{"compound": "polar orthorhombic hafnia-type HfO2(110) covered by Ag(111)", "method": "r2SCAN+rVV10 with HSE06 band edges", "electron barrier [eV]": 2.95}
{"compound": "ZrSi2 on O-terminated diamond(110)", "method": "DFT-r2SCAN", "interface energy [J/m²]": -3.64}
{"compound": "MoB on GaAs(100)", "method": "DFT-r2SCAN", "interface energy [J/m²]": 1.88}
{"compound": "Ge0.9Ca0.1O1.9 on Si3Ge", "method": "dielectric-dependent PBE0", "remark": "a learned potential made the glass; this method failed its lab check", "computed insulator gap [eV]": 6.386}
{"compound": "amorphous Be0.7Ta0.3O0.88N0.38 on 4H-SiC", "method": "r2SCAN with hybrid band edges", "remark": "a learned potential made the glass", "hole barrier [eV]": 1.438}
{"compound": "monolayer MoSe2 with an YOF(0001) overlayer", "method": "r2SCAN+rVV10", "remark": "an idealized interface; this method failed its lab check", "inverse interface capacitance with relaxed ions [m²/F]": 10.3, "added equivalent oxide thickness with relaxed ions [Å]": 3.6}
{"compound": "MgCO3(10−14) covered by Bi(0001)", "method": "r2SCAN+rVV10 with HSE06 band edges", "electron barrier [eV]": 2.84}
{"compound": "Ibam Ba2ZnAs2(010) on I-42m Zr3GeO8(101)", "method": "r2SCAN+rVV10", "work of separation [J/m²]": 1.39, "shortest distance across [Å]": 2.47, "interface dipole [eV]": -0.83}
{"compound": "Zr2Ni on diamond(001)", "method": "DFT-r2SCAN", "interface energy [J/m²]": 2.91}
{"compound": "junction between AlxGa1−xAs (x = 0.1875) and InxAl1−xAs (x = 0.0625), pseudomorphic on GaAs(001)", "method": "HSE06 with spin–orbit coupling", "electron barrier from the first layer into the second [eV]": -0.008, "hole barrier from the first layer into the second [eV]": 0.397, "computed first layer's gap [eV]": 1.534, "computed second layer's gap [eV]": 1.923}
{"compound": "Fm-3m HfO2(110) on F-43m ZnTe(110)", "method": "r2SCAN+rVV10", "work of separation [J/m²]": 0.80, "shortest distance across [Å]": 1.85, "interface dipole [eV]": -1.45}
{"compound": "PdAs2 on ZnO(000-1)", "method": "DFT-r2SCAN", "interface energy [J/m²]": 1.40}
{"compound": "Ti3Sb on 4H-SiC(000-1)", "method": "r2SCAN with HSE06 band edges", "remark": "this method failed its lab check", "electron barrier [eV]": 0.91, "hole barrier [eV]": 2.23}
{"compound": "junction between Al0.25Ga0.75As0.875Sb0.125 and InxGa1−xAs (x = 0.125), pseudomorphic on GaAs(001)", "method": "HSE06 with spin–orbit coupling", "electron barrier from the first layer into the second [eV]": -0.363, "hole barrier from the first layer into the second [eV]": 0.028, "computed first layer's gap [eV]": 1.424, "computed second layer's gap [eV]": 1.089}
{"compound": "Cu2As on α-Ga2O3(0001)", "method": "DFT-r2SCAN", "interface energy [J/m²]": 1.15}
{"compound": "crystalline Nb3TiN4 on amorphous HfO2 with 2 O/nm² between them", "method": "DFT-r2SCAN", "remark": "a learned potential made the glass", "work function of the parted electrode [eV]": 5.132, "unrelaxed work of separation [J/m²]": 4.065}